Computed values

r2SCAN+rVV10 predicts that Si2Cl6 adsorbed on fluorinated bixbyite In2O3(111) with 3.4 bridging F per nm² (0.56 intact molecules per nm²) (remark: at best metastable, as a reacted form is lower in r2SCAN+rVV10; a bond of the surface opens) has a d_min(Cl_ads-In_surf) of 2.62 angstrom, a d_min(Si_ads-O_surf) of 1.66 angstrom, a largest change in d(Si–Cl) from the free to the adsorbed molecule of 0.326 angstrom and a maximum adsorption-induced Si–Si bond length change of 0.044 angstrom.